Computed values

Q: What does a learned potential, on a structure that the potential relaxed and DFT didn't give for cubic Hf₂NbTc [Fm3̄m]?
A: The volume by a learned potential, on a structure that it relaxed and DFT didn't is 18.33 Å³ per atom, the formation energy by a learned potential, on a structure that it relaxed and DFT didn't is -0.088 eV per atom and the energy above rivals by a learned potential, on a structure that it relaxed and DFT didn't is 174 meV per atom.